First-principles data

* PdTcCl6 (P-1): r2SCAN+rVV10 maximum atomic magnetic moment μ_max 1.84 μ_B, saturation magnetisation μ_0M_s 0.00 T, ferromagnetic stabilization energy relative to the lowest competing magnetic order -19.9 meV per magnetic atom
* CuGdSrTe3 (Cmcm): DFT-r2SCAN maximum atomic magnetic moment μ_max 7.02 μ_B, saturation magnetisation μ_0M_s 0.00 T, ferromagnetic stabilization energy relative to the lowest competing magnetic order -1 meV per magnetic atom